{"formula": "amorphous InGaZnO4 quenched at 3 K/ps", "case": "Zn atom (bonded to 4 O; 3.38 Å from the defect) at interstitial H (charge -1; as H on metal; nearest metals Zn at 1.6 Å, Zn at 1.8 Å, Ga at 3.0 Å, Zn at 3.4 Å and Zn at 3.4 Å)", "xc": "LAK on r2SCAN geometries", "remark": "such values missed their lab check; a learned potential made the glass; usually not the lowest form at this charge; includes a lasting rearrangement of the glass", "⁶⁷Zn quadrupolar coupling constant C_Q [MHz]": 29.2}